Crystal & System & Method & Remark & Result \\
\hline
cyclo-CH2CH2CH2CHCH_ads at the Pt(111) surface & - & rev-vdW-DF2 & this method missed its lab check on binding energies & harmonic free energy of adsorption at 10 Pa and 200 °C -0.32 eV; harmonic free energy of adsorption at 10 Pa and 300 °C -0.04 eV; harmonic free energy of adsorption at 10 Pa and 400 °C 0.24 eV \\
freestanding (101)-oriented ZrO2 thin film 8 cation layers thick, cut from the ferroelectric orthorhombic Pca2_1 phase & polar along c, peroxide formed by adding 1 O to each face of the 37 Å² cell & HSE06 on r2SCAN+rVV10 geometries & not checked against measurements & energy of the parent bulk crystal relative to the bulk monoclinic (P21/c) phase 62.7 meV per cation \\
gas-phase dissociative electron attachment e⁻ + TaCl3(OiPr)2 → TaCl3(OiPr)⁻ + OiPr & - & B2GP-PLYP-D3(BJ)//ωB97X-D3(BJ) & not checked against measurements & thermodynamic threshold energy at 0 K 3.14 eV \\
van der Waals heterostructure of monolayer BN on polar monolayer In2Te3 (α-In2Se3 structure) & √3×√3 on 1×1 cells, rotated by 30°, the polar layer strained to fit, the polar layer's dipole towards BN, which lies on its fourfold side & optB86b-vdW & not checked against measurements; sensitive to the choice of valence shells & layer-layer binding energy 16.73 meV/Å²; interlayer spacing d (between the facing atomic planes) 3.570 Å \\